Computed values

Task: estimate the derived from DFT (r²SCAN) result for NaTi2Ge2NOF18 (P-1).
Answer: band gap of the r2SCAN starting point for G0W0 3.60 eV

Task: estimate the derived from DFT (r²SCAN) result for Li5MgAl3TiF20 (Cmm2).
Answer: band gap of the r2SCAN starting point for G0W0 4.78 eV

Q: What does derived from DFT (r²SCAN) give for Li5Cd4Al2VS12 (P2, No. 3) (start: r²SCAN)?
A: The band gap of the r2SCAN starting point for G0W0 is 1.00 eV.

Q: What does DFT (r²SCAN) give for TiTcO4 (I41md) (start: r²SCAN)?
A: The band gap of the r2SCAN starting point for G0W0 is 0.49 eV.

Task: estimate the derived from DFT (r²SCAN) result for Li5Cd4In2VS12 (P-4, No. 81) (start: r²SCAN).
Answer: band gap of the r2SCAN starting point for G0W0 0.95 eV

Q: What does DFT (r²SCAN) give for NiNb2O6 (nickel niobate) (P42/mnm, No. 136)?
A: The band gap of the r2SCAN starting point for G0W0 is 2.25 eV.

Task: estimate the DFT (r²SCAN) result for FeOsO4 (P21212) (start: r²SCAN).
Answer: band gap of the r2SCAN starting point for G0W0 0.34 eV

Q: What does derived from DFT (r²SCAN) give for AlO(NO3) (P21, No. 4) (start: r²SCAN)?
A: The band gap of the r2SCAN starting point for G0W0 is 3.86 eV.